Formula	Space group	Method	Mean atomic volume [A^3/atom]
Pd2Ag7	P-62m	PET-OMAD-S (machine-learned potential)	16.3